{"compound": "amorphous ternary oxide containing gallium and zinc in a mole ratio of 2 to 1", "system": "Ga atom (bonded to 4 O; 3.27 Å from the defect) at interstitial H (charge -1; as H on metal; nearest metals Ga at 1.6 Å, Zn at 2.5 Å, Zn at 3.0 Å, Zn at 3.1 Å and Zn at 3.2 Å)", "method": "LAK on r2SCAN geometries", "remark": "such values missed their lab check; a learned potential made the glass; usually not the lowest form at this charge", "quadrupole coupling C_Q of ⁷¹Ga [MHz]": 10.7}
{"compound": "non-crystalline In–Ga–Zn oxide with [In]:[Ga]:[Zn] = 1:1:2", "system": "Ga atom (bonded to 4 O; 3.05 Å from the defect) at interstitial H (charge -1; as a hydroxyl; nearest metals Ga at 2.3 Å, Zn at 2.4 Å, In at 3.0 Å, Ga at 3.1 Å and In at 3.1 Å)", "method": "HSE06 on r2SCAN geometries", "remark": "such values missed their lab check; a learned potential made the glass; it may ionize in a larger cell; metals trap two of the electrons, and in HSE06 such forms are almost never as stable as charge +1; the sign means little, as η is near 1", "quadrupole coupling C_Q of ⁷¹Ga [MHz]": -14.5}
{"compound": "non-crystalline In–Ga–Zn oxide with [In]:[Ga]:[Zn] = 1:2:1", "system": "Ga atom (bonded to 4 O; 3.61 Å from the defect) at interstitial H (charge +1; as a hydroxyl; nearest metals Ga at 2.4 Å, Ga at 2.5 Å, Zn at 2.9 Å, In at 3.1 Å and Ga at 3.2 Å)", "method": "HSE06 on r2SCAN geometries", "remark": "such values missed their lab check; a learned potential made the glass", "quadrupole coupling C_Q of ⁷¹Ga [MHz]": -7.6}
{"compound": "amorphous In-Ga oxide (In:Ga = 2:1)", "system": "Ga atom (bonded to 5 O at 1.86 to 2.35 Å), defect-free, quenched sample 7", "method": "HSE06 on r2SCAN geometries", "remark": "such values missed their lab check; a learned potential made the glass", "quadrupole coupling C_Q of ⁷¹Ga [MHz]": 20.2}
{"compound": "non-crystalline In–Ga–Zn oxide with [In]:[Ga]:[Zn] = 1:4:1", "system": "Ga atom (with a share of the trapped electrons; neighbours O at 1.90, 1.93 and 1.96 Å; nearest metal Ga at 2.42 Å; 1.24 Å from the defect) at an O vacancy (charge 0; the missing O was bonded to 3 Ga; nearest metals Ga at 1.2 Å, Ga at 1.7 Å, Ga at 3.0 Å, Zn at 3.1 Å and Ga at 3.5 Å)", "method": "HSE06 on r2SCAN geometries", "remark": "such values missed their lab check; a learned potential made the glass; the sign means little, as η is near 1", "quadrupole coupling C_Q of ⁷¹Ga [MHz]": 15.3, "field-gradient asymmetry η": 0.98}
{"compound": "amorphous ternary oxide containing gallium and zinc in a mole ratio of 5 to 1", "system": "Ga atom (bonded to 4 O; 3.94 Å from the defect) at an O vacancy holding one H (charge +1; as H on metal; the missing O was bonded to 3 Ga; nearest metals Ga at 1.6 Å, Ga at 2.0 Å, Ga at 3.0 Å, Ga at 3.1 Å and Zn at 3.3 Å)", "method": "HSE06 on r2SCAN geometries", "remark": "such values missed their lab check; a learned potential made the glass; includes a lasting rearrangement of the glass", "quadrupole coupling C_Q of ⁷¹Ga [MHz]": -11.2}
{"compound": "non-crystalline In–Ga–Zn oxide with [In]:[Ga]:[Zn] = 4:1:1", "system": "Ga atom (neighbours O at 1.84, 1.85 and 1.87 Å; H at 1.59 Å; nearest metal Ga at 3.27 Å; 1.59 Å from the defect) at an O vacancy holding one H (charge +1; as H on metal; the missing O was bonded to 2 In and 1 Ga; nearest metals Ga at 1.7 Å, In at 2.4 Å, In at 2.6 Å, In at 3.3 Å and In at 3.6 Å)", "method": "r2SCAN meta-GGA", "remark": "such values missed their lab check; a learned potential made the glass; the sign means little, as η is near 1", "quadrupole coupling C_Q of ⁷¹Ga [MHz]": 9.0, "field-gradient asymmetry η": 0.95}
{"compound": "non-crystalline In–Ga–Zn oxide with [In]:[Ga]:[Zn] = 1:3:6", "system": "Ga atom (neighbours O at 1.83, 1.83, 1.85 and 1.93 Å; nearest metal Ga at 3.01 Å; 2.48 Å from the defect) at interstitial H (charge +1; as a hydroxyl; nearest metals Ga at 2.4 Å, Ga at 2.5 Å, Zn at 2.8 Å, In at 3.4 Å and Zn at 3.5 Å)", "method": "HSE06 on r2SCAN geometries", "remark": "such values missed their lab check; a learned potential made the glass", "quadrupole coupling C_Q of ⁷¹Ga [MHz]": 19.8, "field-gradient asymmetry η": 0.57}